Calculations on a neutral Ag vacancy in RbAg3Te2 in P-3m1 (36-atom cell, from the pure elements) with r2SCAN+rVV10 (remark: doubtful: it includes the strain energy of another functional's geometry) yield a formation energy of 1.12 eV. Calculations on a neutral Ag-on-Sn antisite (Ag_Sn) (site 5 of 5) in Au4AgCu2Sn5 in P3m1 (36-atom host supercell, chemical potentials taken from the elemental phases) with HSE06 hybrid DFT (remark: doubtful: it includes the strain energy of another functional's geometry) yield a formation energy of 0.49 eV. Calculations on a neutral O monovacancy (V_O) in CrSnO2 in R-3m (28-atom host supercell, chemical potentials taken from the elemental phases) with HSE06 hybrid DFT (remark: doubtful: it includes the strain energy of another functional's geometry) yield a formation energy of 4.58 eV. Calculations on a neutral Ar interstitial in SrCu3O4 in P4/mmm (32-atom cell, from the pure elements) with r2SCAN meta-GGA (remark: doubtful: the cells may be in different spin or electronic states, so their differences needn't come from the stated change) yield a formation energy of 2.17 eV. With GGA-PBEsol, we obtain for a neutral O monovacancy (V_O) (site 2 of 4) in YLuGe2O7 in C2 (33-atom host supercell, chemical potentials taken from the elemental phases) a formation energy of 3.93 eV. Calculations on a neutral Cu monovacancy (V_Cu) in PdCuIn4 in I422 (24-atom host supercell, chemical potentials taken from the elemental phases) with r2SCAN+SOC yield a formation energy of 0.47 eV. Calculations on a neutral Hf monovacancy (V_Hf) (next to 6 N) in CrHfCN in P3m1 (48-atom host supercell, chemical potentials taken from the elemental phases) with r2SCAN+rVV10 (remark: doubtful: it includes the strain energy of another functional's geometry) yield a formation energy of 6.56 eV. Calculations on a neutral Ge monovacancy (V_Ge) (site 2 of 2) in SnGe2Te3 in P3m1 (24-atom host supercell, chemical potentials taken from the elemental phases) with optB88-vdW (remark: doubtful: it includes the strain energy of another functional's geometry) yield a formation energy of 0.40 eV. Calculations on a neutral Sn monovacancy (V_Sn) (site 2 of 2) in SnSiGe2 in C222 (24-atom host supercell, chemical potentials taken from the elemental phases) with SevenNet-l3i5 (machine-learned potential) yield a formation energy of 1.76 eV. With GGA-PBEsol, we obtain for the neutral Sn self-interstitial (Sn_i) in Sr3Zn2Sn2 in Immm (35-atom host supercell, chemical potentials taken from the elemental phases) (remark: doubtful: a reported test of magnetic order or of stability may not show what is said of it) a formation energy of 0.18 eV. With PET-OMat-S (machine-learned potential), we obtain for a neutral interstitial N atom (N_i) in Ca2Cu3AlGe4 in P-4m2 (30-atom host supercell, chemical potentials taken from the elemental phases) a formation energy of 0.93 eV. With HSE06 hybrid DFT, we obtain for a neutral Tl monovacancy (V_Tl) in KTlCl2 in R-3m (28-atom host supercell, chemical potentials taken from the elemental phases) (remark: doubtful: it includes the strain energy of another functional's geometry) a formation energy of 3.13 eV.